{"compound": "monoclinic HfO₂", "space_group": "P2₁/c, No. 14", "system": "Nb replacing Hf paired with an O-site vacancy, at the O site with 3 Hf neighbors (average distance 2.08 Å), spin moment 1 μB in the -2 charge state and 2 μB in the -3 charge state, with the -2 charge state in a metastable structure", "method": "r2SCAN", "remark": "the spin is unsure; from an extrapolated curve; such barriers missed their lab check, and real ones can be far lower", "Marcus capture barrier (electron capture at charge -2) [eV]": 0.11}
{"compound": "ZrN", "space_group": "Fm3̄m, No. 225", "system": "C hopping between interstitial positions, in its stable configuration C displaces N and occupies its site, at the highest-energy transition state for 3D diffusion, C coordinated by 4 N and 4 Zr", "method": "r2SCAN", "vibrational energy ħω of C in the fixed host (lower of two modes across the path) [meV]": 90, "vibrational energy ħω of C in the fixed host (higher of two modes across the path) [meV]": 90}
{"compound": "CH₃C(C)CH/Mo₅Si₃(110) (Si-terminated)", "method": "optB88-vdW//rev-vdW-DF2", "remark": "the same calculation in rev-vdW-DF2 missed its lab check", "formation energy (against CH4(g) and H2(g)) [eV]": 4.04}
{"compound": "H-Ge(110) surface with each top Ge atom singly terminated", "system": "etch step (*Ge)(*GeH)2GeH + HF(g) + HF(g) → (*Ge)(*GeH)2GeF + HF(g) + H2(g) (HF replacing H, with a second HF as the proton's relay), cell area 1.36 nm²", "method": "r2SCAN+rVV10", "change in the cell's outward dipole (at the transition state, from the surface before the step) [e Å]": -0.42, "Hirshfeld charge of the reacting Ge atom (at the transition state) [e]": 0.18, "change in the cell's outward dipole (after the step, with any gaseous product gone, from the surface before the step) [e Å]": -0.16}
{"compound": "AlRu", "space_group": "Pm3̄m, No. 221", "system": "(110)[001] shear at a constant hydrostatic pressure of 8 GPa, other stress components relaxed, stress and strain relative to the hydrostatic state", "method": "r2SCAN", "remark": "run without spin, though a magnetic state lies lower at the highest stress; past the first instability in r2SCAN", "volume change (at 21% shear strain) [%]": 2.4, "volume change (at 24.5% shear strain) [%]": 3.1, "volume change (at 28% shear strain) [%]": 3.8, "volume change (at 31.5% shear strain) [%]": 4.6}
{"compound": "isolated neutral Zn–Zn diatomic system", "system": "lowest-lying electronic state obtained", "method": "scalar-relativistic r2SCAN", "energy of the next electron configuration found above the lowest (0.25 Å apart) [eV]": 0.12, "energy of the next electron configuration found above the lowest (0.3 Å apart) [eV]": 0.34, "energy of the next electron configuration found above the lowest (0.35 Å apart) [eV]": 0.32, "energy of the next electron configuration found above the lowest (0.4 Å apart) [eV]": 0.59, "energy of the next electron configuration found above the lowest (0.45 Å apart) [eV]": 0.12, "energy of the next electron configuration found above the lowest (0.5 Å apart) [eV]": 0.34}
{"compound": "TaSi₂", "space_group": "P6₂22, No. 180", "system": "interstitial B atom", "method": "RPBE + defect scattering theory", "remark": "not checked against measurements", "residual resistivity in the dilute limit (averaged over directions) [μΩ cm per at.%]": 30.6}
{"compound": "reaction Ru(C2H5)Cp(CO)2* → Ru(C2H4)Cp(CO)2* + H* on Ru(0001) precovered with 3.8 NH per nm²", "system": "supercell area of 1.59 nm²", "method": "r2SCAN+rVV10//rev-vdW-DF2", "remark": "the same calculation in rev-vdW-DF2 missed its lab check on clean surfaces' barriers", "activation barrier from the adsorbed reactant [eV]": 0.93, "energy of the transition state relative to the gas-phase reactant [eV]": -1.83, "energy of the transition state less that on the clean surface, both relative to the gas [eV]": 0.77}
{"compound": "β-ZrF₄(100) surface", "system": "ligand transfer F* + AlCl(CH3)2 → CH3* + AlFCl(CH3), which hands CH3 to a top Zr atom (originally bonded to 6 F; already with 2 CH3 in place of as many F), 1.54 nm² supercell", "method": "ωB97M-V//r2SCAN+rVV10", "remark": "not checked against measurements", "adsorption energy before reaction (negative if bound) [eV]": -1.62, "reaction energy (from the separated reactants to the adsorbed products, before desorption) [eV]": 0.66, "reaction energy (from the separated reactants to the separated products, in the surface's lowest form found) [eV]": 1.11}
{"compound": "hydroxylated m-ZrO₂(1̄11), bridging OH coverage 4.5 nm⁻²", "system": "reaction [C5H13O2Si]* + Hf(NMe2)4 → NMe2* + [C5H13O2Si]Hf(NMe2)3* (Hf(NMe2)4 = tetrakis(dimethylamido)hafnium) at a full inhibitor layer of trimethoxy(propyl)silane (bound by Si(nPr)(OMe)3 + H* → SiC5H13O2* + CH4O; 2.3 per nm²), lateral cell area 1.33 nm², under 10 Pa of gas", "method": "transition-state theory on ωB97M-V//r2SCAN+rVV10", "remark": "not checked against measurements; from a constrained structure, not a true saddle; the final products' energy is unknown; with estimated vibrations", "log10 of the net rate per site in s⁻¹, ignoring competing reactions (150 °C)": -43.9, "log10 of the net rate per site in s⁻¹, ignoring competing reactions (250 °C)": -37.1, "log10 of the net rate per site in s⁻¹, ignoring competing reactions (350 °C)": -32.4}
{"compound": "decomposition of adsorbed SiCl₃OCH(CH₂N(CH₃)₂)(CH₃) to adsorbed dmap and adsorbed SiCl₃ on the Ni/Si-terminated (111) surface of NiSi", "system": "dmap: 1-dimethylamino-2-propoxide", "method": "RPBE//rev-vdW-DF2", "remark": "it probably has a faster way to split; only an estimate, as no saddle converged", "energy of the transition state relative to the gas-phase reactant [eV]": 1.86}
{"compound": "a-Si₃N₄ surface bearing 4.3 NH₂ groups and 4.3 NH groups per nm²", "system": "reaction N-H* + Mo(NtBu)2(NMe2)2 → N-Mo(NtBu)(NHtBu)(NMe2)2* (Mo(NtBu)2(NMe2)2 = bis(tert-butylimido)bis(dimethylamido)molybdenum), surface cell area 2.33 nm²", "method": "r2SCAN+rVV10", "remark": "this method missed its lab check on barriers; a lower path may exist; its edge-sharing tetrahedra may be unusually reactive; one patch of a glass that a learned potential made; the slab has a lower form", "activation barrier (from the adsorbed state) [eV]": 1.47, "transition-state energy (relative to the separated reactants) [eV]": 0.36}